crystal, space group, functional, atomic volume [A^3/atom]
TaMoSe4, C2/m, r2SCAN+D3(BJ), 21.3